{"compound": "dried a-SiO2 with strained, exposed Si sites and 1.4 free OH/nm²", "system": "reaction B2H6 → B2H5* + H* (in which further bonds part too, opening one of the surface's Si-O bonds), 1.45 nm² cell", "method": "r2SCAN+rVV10", "remark": "one patch of a glass that a learned potential made; the slab has a lower form", "Bader net atomic charge of the reacting O at the saddle point [e]": -1.60, "Bader net atomic charge of the reacting Si at the saddle point [e]": 3.29, "Bader net atomic charge of the reacting B at the saddle point [e]": 1.92, "Bader net atomic charge of the reacting H at the saddle point [e]": -0.73}